Computed values

Calculations on the perovskite phase of SrZrO₃ ((001) film at +3% biaxial strain, space group Pnma, pseudocubic axes a ≤ b) with LDA (remark: not checked against measurements) yield a lattice constant a of 4.177 Å, a lattice constant b of 4.177 Å, a lattice constant c of 3.977 Å, a volume per formula unit of 69.39 Å³ and a mean bond angle at the anions that join octahedra of 155.3 degrees.